Simulation summary

AuPd<sub>3</sub>Fe<sub>2</sub>(110) surface [P4/mmm, no. 123], 7.7 Å thick film by HSE → work function φ 4.7 eV
CoSe [R-3m, no. 166], sheet, 4L by HSE → work function φ 4.5 eV
AuY<sub>2</sub>(010) surface [Pnma, no. 62], 14.7 Å thick film by r²SCAN → work function φ 3.3 eV
Ti<sub>2</sub>C, (100) film, thickness ≈ 10 Å, Cr substituted for the outermost Ti by rMS-RPBEl → work function φ 3.7 eV
Hf<sub>4</sub>CN(100) surface [I4<sub>1</sub>md, no. 109], 3.8 Å thick film by GGA-PBEsol → work function φ 3.8 eV
Ni<sub>2</sub>TiSi<sub>3</sub>(101) surface [I4/mmm, no. 139], 11.0 Å thick film by optPBE-vdW → work function φ 4.6 eV
Ni<sub>2</sub>CoIrSc<sub>4</sub>(11-20) surface [R-3m, no. 166], 4.4 Å thick film by GAM → work function φ 3.2 eV
ThPd2Ge2 [I4/mmm], (100) surface, 8.5 Å film by GGA-PBEsol → work function φ 4.2 eV